Computed values

According to r2SCAN, Zn₂SnO₄ (P₄₁₂₂) with 6.25% Ce substitution for Zn (1.5×10²¹ cm⁻³) (charge-neutral periodic doping, site bonded to 4 oxygen atoms, cell fixed to the undoped r2SCAN lattice, dopant site symmetry 2, no spin-orbit interaction) (remark: not checked against measurements) has a M_tot per dopant of 1.03 Bohr magnetons, a local magnetic moment of Ce of 0.89 Bohr magnetons and a spin moment on the atoms adjacent to Ce of -0.03 Bohr magnetons. According to TASK on r²SCAN geometries, InGaZnO4 (R3m) with W on 6.25% of the Ga sites (7.7×10²⁰ cm⁻³) (crystal with Ga and Zn in separate layers, periodic array of neutral dopants, at the undoped r2SCAN lattice, site symmetry 3m, no spin-orbit coupling) (remark: not checked against measurements; another form is close in energy, and other methods may prefer it) has a M_tot per dopant of 2.05 Bohr magnetons, a local magnetic moment of W of 1.63 Bohr magnetons and a spin moment on the atoms adjacent to W of 0.06 Bohr magnetons. At the TASK on r²SCAN+rVV10 geometries level, 2H-MoS2 (P63/mmc) with Tc on 4.17% of the Mo sites (7.7×10²⁰ cm⁻³) (bulk layered crystal, periodic array of neutral dopants, at the undoped r2SCAN+rVV10 lattice, site symmetry mm2, no spin-orbit coupling) (remark: not checked against measurements; another form is close in energy, and other methods may prefer it) shows a M_tot per dopant of 0.99 Bohr magnetons, a local magnetic moment of Tc of 0.52 Bohr magnetons and a spin moment on the atoms adjacent to Tc of 0.06 Bohr magnetons. According to HSE06 on r²SCAN geometries, Ce_Mg-doped MgZnO₂ (Pmc21) at 12.5% site fraction, 2.6×10²¹ Ce/cm³ (ordered alloy supercell, periodic charge-neutral doping, pristine r2SCAN lattice constants, SOC not included) (remark: not checked against measurements; unreliable, as the coarse k-mesh may polarize the carriers falsely) has a M_tot per dopant of 1.02 Bohr magnetons, a local magnetic moment of Ce of 0.93 Bohr magnetons and a spin moment on the atoms adjacent to Ce of -0.03 Bohr magnetons. At the HSE06 on r²SCAN geometries level, diamond (Fd-3m) with N_C defects at a concentration of 5.5×10²¹ cm⁻³ (site fraction 3.12%) (neutral dopants in a periodic supercell, lattice constants fixed at the undoped r2SCAN values, 3m site symmetry, without SOC) (remark: not checked against measurements) shows a M_tot per dopant of 1 Bohr magnetons, a local magnetic moment of N of 0.18 Bohr magnetons and a spin moment on the atoms adjacent to N of 0.40 Bohr magnetons. At the LAK on r²SCAN+rVV10 geometries level, MoTe₂ (2H polytype, P63/mmc) containing 5.4×10²⁰ Br atoms per cm³ on 2.08% of its Te lattice sites (bulk layered material, dopants in the neutral charge state, periodically repeated, pristine-host r2SCAN+rVV10 cell, Cs (m) point symmetry at the dopant site, without SOC) (remark: not checked against measurements; another form is close in energy, and other methods may prefer it) shows a M_tot per dopant of 1 Bohr magnetons, a local magnetic moment of Br of 0.02 Bohr magnetons and a spin moment on the atoms adjacent to Br of 1.41 Bohr magnetons. According to LAK on r²SCAN geometries, β-phase Ga₂O₃ (C2/m) at a doping level of 1.6×10²¹ cm⁻³ (Re substituting for 4.17% of the Ga atoms) (periodically repeated neutral dopants, site with 6 O neighbors and point symmetry m, r2SCAN lattice constants of the pristine host, no SOC) (remark: not checked against measurements; dopant states pin the Fermi level, so the carrier count is an estimate) has a M_tot per dopant of 2.19 Bohr magnetons, a local magnetic moment of Re of 1.85 Bohr magnetons and a spin moment on the atoms adjacent to Re of 0.15 Bohr magnetons. At the r2SCAN level, F_O-doped cubic SrTiO₃ (Pm-3m) at 4.17% O-site occupancy (2.1×10^21 cm^-3) (periodic array of neutral dopants, at the undoped r2SCAN lattice, site symmetry 4/mmm) (remark: not checked against measurements; forms that distort the whole host were lower; the moment in the relaxation may come from a coarse k-mesh) shows a M_tot per dopant of 0.88 Bohr magnetons. According to HSE06 on r²SCAN geometries, Mg_B-doped cubic BN (F-43m) at 1.56% B-site occupancy (1.3×10^21 cm^-3) (neutral dopants in a periodic supercell, undoped r2SCAN lattice parameters, without SOC) (remark: not checked against measurements; unreliable, as the coarse k-mesh may polarize the carriers falsely; its carriers are neither clearly free nor bound) has a M_tot per dopant of 1 Bohr magnetons, a local magnetic moment of Mg of 0.03 Bohr magnetons and a spin moment on the atoms adjacent to Mg of 0.39 Bohr magnetons. According to HSE06 on r²SCAN geometries, Ce_Mg-doped MgZnO₂ (Pmc21) at 6.25% site fraction, 1.3×10²¹ Ce/cm³ (ordered alloy supercell, periodic charge-neutral doping, pristine r2SCAN lattice constants, SOC not included) (remark: not checked against measurements; unreliable, as the coarse k-mesh may polarize the carriers falsely) has a M_tot per dopant of 1.04 Bohr magnetons, a local magnetic moment of Ce of 0.93 Bohr magnetons and a spin moment on the atoms adjacent to Ce of -0.03 Bohr magnetons. According to r2SCAN, Mn-substituted SiGe (F-43m, Si-site dopant fraction 6.25%, dopant concentration 1.5×10²¹ cm⁻³) (ordered alloy supercell, periodic charge-neutral doping, pristine r2SCAN lattice constants, SOC not included) (remark: not checked against measurements; its carriers are neither clearly free nor bound) has a M_tot per dopant of 3 Bohr magnetons, a local magnetic moment of Mn of 3.69 Bohr magnetons and a spin moment on the atoms adjacent to Mn of -0.46 Bohr magnetons. At the r2SCAN level, Ta-doped α-Ga₂O₃ (space group R-3c), 1.56% Ta on the Ga sublattice, 6.5×10²⁰ cm⁻³ (periodic neutral dopants, r2SCAN lattice of the undoped material, dopant site symmetry 1, SOC not included) (remark: not checked against measurements; another form is close in energy, and other methods may prefer it) shows a M_tot per dopant of 1.01 Bohr magnetons, a local magnetic moment of Ta of 0.72 Bohr magnetons and a spin moment on the atoms adjacent to Ta of 0.03 Bohr magnetons. At the TASK on r²SCAN geometries level, rutile GeO₂:W (P42/mnm) with W_Ge on 6.25% of Ge sites, 2.2×10²¹ cm⁻³ (periodic neutral dopants, r2SCAN lattice of the undoped material, dopant site symmetry mmm, SOC not included) (remark: not checked against measurements; another form is close in energy, and other methods may prefer it) shows a M_tot per dopant of 2 Bohr magnetons, a local magnetic moment of W of 1.65 Bohr magnetons and a spin moment on the atoms adjacent to W of -0.08 Bohr magnetons. According to LAK on r²SCAN geometries, Mg-doped 4H-SiC (P6₃mc, 3.0×10²¹ cm⁻³, 6.25% of Si sites substituted) (uncharged dopants in a regular array, each on a quasi-cubic site next to 4 carbon atoms, r2SCAN lattice as before doping, 3m symmetry at the dopant, SOC ignored) (remark: not checked against measurements; another form is close in energy, and other methods may prefer it) has a M_tot per dopant of 2 Bohr magnetons, a local magnetic moment of Mg of 0.09 Bohr magnetons and a spin moment on the atoms adjacent to Mg of 1.00 Bohr magnetons. According to LAK on r²SCAN geometries, β-phase Ga₂O₃ (C2/m) at a doping level of 1.6×10²¹ cm⁻³ (Te substituting for 4.17% of the Ga atoms) (periodically repeated neutral dopants, site with 6 O neighbors and point symmetry m, r2SCAN lattice constants of the pristine host, no SOC) (remark: not checked against measurements; another form is close in energy, and other methods may prefer it) has a M_tot per dopant of 1 Bohr magnetons, a local magnetic moment of Te of 0.50 Bohr magnetons and a spin moment on the atoms adjacent to Te of 0.27 Bohr magnetons. According to TASK on r²SCAN geometries, zinc-doped silicon (Fd-3m) with a substitutional dopant concentration of 3.9×10²⁰ cm⁻³ (0.781 at.%) (neutral dopants in a periodic supercell, undoped r2SCAN lattice parameters, without SOC) (remark: not checked against measurements; its carriers are neither clearly free nor bound) has a M_tot per dopant of 0.17 Bohr magnetons, a local magnetic moment of Zn of 0.02 Bohr magnetons and a spin moment on the atoms adjacent to Zn of 0.03 Bohr magnetons.